Computed values

When Mn4GeSi3 in Pm, monoclinic is calculated with Meep, on r2SCAN, the contrast of the mask's dense lines is 92.9 % and the mask's difference in best focus between two pitches is 7.4 nm.
When AgRe2B3 in P-3m1, trigonal is calculated with Meep, on r2SCAN+rVV10, the contrast of the mask's dense lines is 96.3 % and the mask's difference in best focus between two pitches is 5.8 nm.
We ran Meep, on r2SCAN on delafossite PtCoO2 and found that its contrast of the mask's dense lines is 98.0 % and its mask's difference in best focus between two pitches is 5.8 nm.
When NaCl-type LaO is calculated with Meep, on r2SCAN, the contrast of the mask's dense lines is 100 % and the mask's difference in best focus between two pitches is 19.6 nm.
When Ta4BeSe8 in F-43m, cubic is calculated with Meep, on r2SCAN with the gap of HSE06, the contrast of the mask's dense lines is 96.2 % and the mask's difference in best focus between two pitches is 4.8 nm.
We ran Meep, on r2SCAN on Sc2TaCo3 in Cmmm and found that its contrast of the mask's dense lines is 92.0 % and its mask's difference in best focus between two pitches is 11.6 nm.
We ran Meep, on r2SCAN on Nb8Bi2O7 in I4/mmm, tetragonal and found that its contrast of the mask's dense lines is 95.2 % and its mask's difference in best focus between two pitches is 7.7 nm.
When BiHf2 in I4/mmm, tetragonal is calculated with Meep, on r2SCAN, the contrast of the mask's dense lines is 93.1 % and the mask's difference in best focus between two pitches is 8.1 nm.